DFT results

With r²SCAN, we obtain for ordered AlP0.25As0.75 (Pmm2, no. 25) (+0.75% equibiaxial strain in (001)) a hole mass (harmonic mean over directions) of 0.289 m_e, an energy relative to the unstrained cell of 0.957 meV/atom and a mean in-plane stress, positive in tension of 0.917 GPa. With WC, we obtain for TiNiSi (F-43m, no. 216) a hole mass (harmonic mean over directions) of 1.155 m_e. Calculations on NaBiTi2O6 (sodium bismuth titanate) (P4mm, no. 99) ((001) plane strained biaxially by +1.5%, remaining dimensions unchanged) with PW91 (remark: doubtful: it relaxed to a cell whose proportions differ from the given one's by over 8%) yield a hole mass (harmonic mean over directions) of 1.584 m_e, an energy relative to the unstrained cell of 4.706 meV/atom and a mean in-plane stress, positive in tension of 3.767 GPa. With PBEsol+D3, we obtain for CdZn3Se2Te2 (P-4m2, no. 115) a hole mass (harmonic mean over directions) of 0.153 m_e. Calculations on wurtzite gallium nitride (+0.75% equibiaxial strain in (0001)) with GGA-PBE yield a hole mass (harmonic mean over directions) of 0.373 m_e, an energy relative to the unstrained cell of 1.641 meV/atom and a mean in-plane stress, positive in tension of 2.916 GPa. Measurements on unstrained GaN (P63mc) find a hole mass of 0.6 m_e (300 K). Calculations on Si2As2O (Cmc2_1, no. 36) with GGA-PBE yield a hole mass (harmonic mean over directions) of 0.611 m_e. Calculations on HfSnSi2O8 (Pm, no. 6) with AM05 yield a hole mass (harmonic mean over directions) of 1.722 m_e. With DFT-LDA, we obtain for a sheet of MoTe2 a hole mass (harmonic mean over directions) of 0.669 m_e. Calculations on Zn2Hg2S3Se (Pmm2, no. 25) (+1.6% uniaxial deformation along [100], cell otherwise fixed) with GGA-PBE (remark: doubtful: the gap is so narrow that the bands may be inverted) yield a hole mass (harmonic mean over directions) of 0.085 m_e. Calculations on a 2D sheet of ordered W0.25Mo0.75O3 (both in-plane lattice constants changed by +2%) with GLLB-SC (remark: doubtful) yield a hole mass (harmonic mean over directions) of 1.680 m_e. With GGA-PBE, we obtain for gamma-CuBr (F-43m) a hole mass (harmonic mean over directions) of 0.445 m_e. Experiment gives it a hole mass of 1.4 m_e (from emission band temperature shift, exciton-electron collision emission). Calculations on LiZnSb (lithium zinc antimonide) (P6_3mc, no. 186) with DFT-LDA yield a hole mass (harmonic mean over directions) of 0.134 m_e. With GGA-PBEsol, we obtain for InGaSnO5 (P2/m, no. 10) (remark: doubtful) a hole mass (harmonic mean over directions) of 3.972 m_e. With GGA-PBEsol, we obtain for Na4MoWO8 (F-43m, no. 216) (+2.4% uniaxial deformation along [110], cell otherwise fixed) a hole mass (harmonic mean over directions) of 4.496 m_e, an energy relative to the unstrained cell of 1.796 meV/atom and a uniaxial stress, positive in tension of 2.079 GPa. Calculations on Pb2ZrSnO6 (P4mm, no. 99) with r²SCAN yield a hole mass (harmonic mean over directions) of 0.682 m_e. With GGA-PBEsol, we obtain for Hf2GeSiO8 (Cmmm, no. 65) a hole mass (harmonic mean over directions) of 1.669 m_e, a shear modulus (Hill average) of 126.0 GPa, a Young's modulus (Hill average) of 322.4 GPa, a Poisson's ratio (Hill average) of 0.279 and a longitudinal speed of sound in a polycrystal of 7.298 km/s. With GGA-PBEsol, we obtain for Cs2CuAlCl6 (P-3m1, no. 164) (remark: doubtful) a hole mass (harmonic mean over directions) of 8.751 m_e. Calculations on monoclinic HfO2 (P21/c) (-1.2% biaxial strain in the (001) plane) with GGA-PBEsol (remark: doubtful) yield a hole mass (harmonic mean over directions) of 2.886 m_e and an energy relative to the unstrained cell of 4.709 meV/atom. With GGA-PBEsol, we obtain for ScGa2N3 (Cm, no. 8) (remark: doubtful) a hole mass (harmonic mean over directions) of 0.870 m_e. With PBE+rVV10L, we obtain for MgLa2O4 (I4/mmm) (+2.4% uniaxial strain along [110], other dimensions held) (remark: doubtful) a hole mass (harmonic mean over directions) of 1.786 m_e. With DFT-LDA, we obtain for ordered W0.25Mo0.75S2 (P-6m2, no. 187) (-1.5% axial strain in the [11-20] direction) a hole mass (harmonic mean over directions) of 0.749 m_e. Calculations on NaLiTa2O6 (Cmmm, no. 65) with GGA-PBEsol (remark: doubtful) yield a hole mass (harmonic mean over directions) of 1.693 m_e. Calculations on CdMgSSe (Pmm2, no. 25) with mBJ yield a hole mass (harmonic mean over directions) of 0.642 m_e. With r²SCAN, we obtain for Mg2ZnO3 (P-6m2, no. 187) (+0.5% equibiaxial strain in (0001)) a hole mass (harmonic mean over directions) of 1.883 m_e, an energy relative to the unstrained cell of 0.396 meV/atom and a mean in-plane stress, positive in tension of 1.279 GPa.